crystal & space group & case & theory & min. In-Sb distance at max. stress (neighbors defined at zero strain) [angstrom] & largest separation of initially neighbouring indium and antimony atoms at the highest stress reached [angstrom] & min. In-P distance at max. stress (neighbors defined at zero strain) [angstrom] & largest separation of initially neighbouring indium and phosphorus atoms at the highest stress reached [angstrom] \\
\hline
InP & F$\bar{4}$3m & ordered alloy formed by replacing 1 out of every 8 P atoms with Sb, F$\bar{4}$3m In$_8$P$_7$Sb cell, zero net charge, (111)[11$\bar{2}$] shear deformation with all other strains free to relax & r2SCAN meta-GGA & 2.74 & 2.81 & 2.54 & 2.66 \\